First-principles data

Q: What does r2SCAN on HSE06 geometries give for a complex of Ca replacing Zr and Ta replacing Zr in monoclinic ZrO2 [P21/c, No. 14] (charge -2, spin 1/2, about C1 symmetry, nucleus: Zr with 7 O at 2.07 to 2.27 Å, 3.46 Å from the atom with the most spin) (remark: not checked against measurements)?
A: The quadrupole interaction constant eQV_zz/h for zirconium-91 is -19.9 MHz.